{"formula": "ScInPo2", "sg": "P-3m1, #164", "xc": "WC", "calculated band gap [eV]": 0.0}
{"formula": "CaMgHg2Zn3S7", "sg": "Cm, #8", "case": "at 1.5 GPa", "xc": "HSE06", "calculated band gap [eV]": 2.5}
{"formula": "Mn2W5", "sg": "C2/m, #12", "xc": "mBEEF", "net magnetic moment [μB/atom]": 0.6}
{"formula": "Hf2Ti4PtSb", "sg": "Pm, #6", "xc": "PET-OMat-S (machine-learned potential)", "lowest optical phonon at the zone centre (negative if imaginary) [cm⁻¹]": 82.66}